1. YIr<sub>2</sub>Be<sub>2</sub> (space group I4/mmm): r2SCAN formation energy -0.6 eV/atom
2. CeB2 (space group P6/mmm): r2SCAN formation energy -0.5 eV/atom
3. TlHfS2 (space group P63/mmc): r2SCAN formation energy -1.2 eV/atom
4. cubic iron diselenide: r2SCAN formation energy -0.3 eV/atom [observed: FeSe2 (Pnnm): formation enthalpy -108.7 kJ/mol (298 K)]
5. BaSr<sub>2</sub>Ca (space group Fm-3m): r2SCAN formation energy 0.0 eV/atom
6. Zr<sub>4</sub>RuAs (space group I422): r²SCAN+rVV10 formation energy -0.7 eV/atom
7. Cs<sub>2</sub>SrHfO<sub>4</sub> (space group C222<sub>1</sub>): r2SCAN formation energy -2.7 eV/atom
8. LiCuZrS<sub>3</sub> (space group Cm): r²SCAN+rVV10 formation energy -1.4 eV/atom